Computed values

crystal	symmetry	system	method	remark	ΔE_sub [eV]
MgZr2In	No. 123	Pb replacing Mg (Pb_Mg), site fraction 1/8	SOGGA	doubtful: it includes the strain energy of another functional's geometry	-0.38
MgScAu2Si2	Amm2	Ge substituting for Si, 1 in 8	DFT-r2SCAN	-	0.09
Mg2Cd3HgTe6	No. 115	Be replacing Mg (Be_Mg), site fraction 1/8	DFT-r2SCAN	-	1.53
Sn2SSe	No. 160	In replacing Sn (In_Sn) (next to 3 S), site fraction 1/14	rVV10	-	0.11